{"formula": "BNbPt", "sg": "Cmcm", "case": "neutral oxygen interstitial, 30 atoms per supercell, pure elements as reference", "xc": "r²SCAN", "formation enthalpy [eV]": 0.8}
{"formula": "Bi₂La₂O₂TiZn", "sg": "P4̄m2", "xc": "HSE06", "calculated energy gap [eV]": 0.0}
{"formula": "α-Cu3V2O8", "sg": "P-1", "case": "Be substituting for Cu (5-fold site), 1 in 6", "xc": "EV93", "remark": "doubtful: the moment doesn't fit the electron count, so bands are partly filled on this k-mesh", "net spin magnetisation per cell [μ_B]": 3.741, "maximum site-projected spin moment [μ_B]": 0.608}
{"formula": "Cu3GeO4", "case": "(010) film, about 11 Å thick (on the ordered crystal's own axes), with S for the outermost O", "xc": "HSE06", "calculated energy gap [eV]": 0.0}
{"formula": "MnO₄Ti", "sg": "P2/c", "xc": "r2SCAN+rVV10", "remark": "not the ground state", "V/N [Å3/atom]": 10}
{"formula": "VPd", "case": "(001) film, about 12 Å thick, with Co for the outermost Pd", "xc": "LDA", "DOS near EF (about ±0.2 eV) [states/eV per atom]": 1.239}
{"formula": "HfO₈SiSn₂", "sg": "I4̄m2", "case": "neutral missing tin atom (8-fold site), 48 atoms per supercell, pure elements as reference", "xc": "HSE06", "remark": "doubtful: it includes the strain energy of another functional's geometry", "formation enthalpy [eV]": 12.0}
{"formula": "CoCuS₂", "sg": "R3̄m", "case": "(112̄0) face, thickness t = 8.3 Å", "xc": "r²SCAN", "calculated energy gap [eV]": 0.2}
{"formula": "Ta7NbAu4", "sg": "I4mm", "xc": "HSE06", "calculated energy gap [eV]": 0.0}
{"formula": "Pd12AgSn3", "sg": "P4/mmm", "case": "Pb substituting for Sn (site 1 of 2), 1 in 6", "xc": "PET-OMat-S (machine-learned potential)", "substitution energy [eV]": 0.9}
{"formula": "Ni₇V", "sg": "P6̄m2", "xc": "r²SCAN", "unit-cell parameter a [Å]": 4.949, "lattice parameter c [Å]": 4.008}
{"formula": "Ag2CdGeSTe3", "sg": "Ama2", "xc": "r²SCAN", "V/N [Å3/atom]": 30}
{"formula": "InPd₂Sb", "sg": "P6̄m2", "case": "bismuth substitutional on antimony, 1-in-8 replacement", "xc": "PBEsol", "substitution energy [eV]": 0.3}
{"formula": "Ru6Al5P", "sg": "Immm", "xc": "HSE06", "DOS near EF (about ±0.4 eV) [states/eV per atom]": 0.429}
{"formula": "CaO₃Sr₂", "sg": "Fddd", "case": "antimony substitutional on calcium, 1-in-4 replacement", "xc": "r²SCAN", "unit-cell parameter a [Å]": 7.182, "unit-cell parameter b [Å]": 10.14, "lattice parameter c [Å]": 21.56, "avg. dopant–NN distance (6 neighbors) [Å]": 2.474, "relative variation of the volume per atom [%]": 1.366}
{"formula": "MgZnGa2Al2O8", "sg": "Imm2", "xc": "BLYP", "remark": "doubtful", "hole eff. mass (directional harmonic avg.) [mₑ]": 2.080}
{"formula": "4H(b)-tantalum diselenide", "case": "vanadium substitutional on tantalum (site 2 of 2), 25% V doping", "xc": "LDA", "remark": "doubtful", "spin polarization near the Fermi level [%]": -6.23, "net spin magnetisation per cell [μ_B]": 0.743}
{"formula": "Ag₂Au₃In₃", "sg": "P6₃/mcm", "case": "(101̄1) face, thickness t = 11.0 Å", "xc": "HSE06", "calculated energy gap [eV]": 0.0}
{"formula": "Fe₄PdPt₄", "sg": "I4/mmm", "xc": "EAM (force field)", "c44 [GPa]": 93.68, "highest phonon frequency at q = 0 for the cell used in the calculation [cm-1]": 280.0, "mixing energy relative to Fe₄Pd₅ and Fe₄Pt₅ in the I4/mmm structure [meV atom⁻¹]": 9.211, "Poisson's ratio (Voigt–Reuss–Hill average)": 0.373, "vL (polycrystal) [km s⁻¹]": 4.380, "polycrystalline transverse sound velocity [km s⁻¹]": 1.972}
{"formula": "B₂MgS₄", "sg": "I4/m", "case": "(100) face, thickness t = 13.5 Å", "xc": "PBEsol", "electron affinity (EA) [eV]": 3.9}
{"formula": "GeMo₄Si₂V", "sg": "I4/mcm", "case": "(101) face, thickness t = 8.6 Å", "xc": "r²SCAN", "work function [eV]": 4.3}
{"formula": "Ni₅Ru₄V₄", "sg": "I4/m", "xc": "HISS", "calculated energy gap [eV]": 0.0}
{"formula": "Sr3Ga4", "sg": "Immm", "case": "(010) surface, 9.4 Å film", "xc": "HSE06", "work function [eV]": 2.8}
{"formula": "PtNi3", "sg": "P63/mmc", "case": "Li substituting for Ni, 1 in 18", "xc": "HSE12s", "remark": "doubtful: the cells may be in different spin or electronic states, so their differences needn't come from the stated change", "DOS near EF (about ±0.4 eV) [states/eV per atom]": 0.248, "spin polarization near the Fermi level [%]": -34.22, "net spin magnetisation per cell [μ_B]": 20.75, "maximum site-projected spin moment [μ_B]": 1.428}